Simulation summary

CdAl₄SbAsP₂Se (space group Pm)
functional: EV93
remark: doubtful
electron band mass: 0.38 m₀

Rb₂PdF₃Cl (space group Amm2)
functional: PBEsol
remark: doubtful
electron band mass: 2.03 m₀

Mg₄ZnCd₅Se₈Te₂ (space group Cm)
functional: PBEsol
electron band mass: 0.10 m₀

ScPS₄ (space group P-1)
functional: LDA
electron band mass: 1.09 m₀

CaZnCl4 (space group I41/a)
functional: r2SCAN
electron band mass: 0.42 m₀

In2Ga2TeSe2S (space group Pm)
functional: r2SCAN
electron band mass: 0.20 m₀

Pb5SSe3Te (space group I4mm)
functional: TPSS
electron band mass: 0.59 m₀

CaCdNb₄O₁₂ (space group C2/m)
functional: r2SCAN
electron band mass: 1.40 m₀

ordered GaP₀.₅As₀.₅ (space group Pmc2₁)
functional: HSE06
electron band mass: 0.17 m₀

Ba3Sr3Ta2N6 (space group Pm)
functional: HSE06
remark: doubtful
electron band mass: 0.74 m₀

Ca₂In₂S₅ (space group P-3m1)
functional: rSCAN
electron band mass: 0.23 m₀

ordered Cs₀.₂Rb₀.₈Br (space group I4/mmm)
functional: PBEsol
electron band mass: 0.37 m₀

NaTaBr₆ (space group C2/m), 2D sheet, 2L
functional: rVV10
remark: doubtful
electron band mass: 1.46 m₀

BeZnTe2 (space group Pmc21)
functional: mTASK
electron band mass: 0.32 m₀

Au4In4Te7Se (space group Cm)
functional: PBEsol
electron band mass: 0.25 m₀

GeHfO₃ (space group R3m)
functional: EV93
electron band mass: 0.76 m₀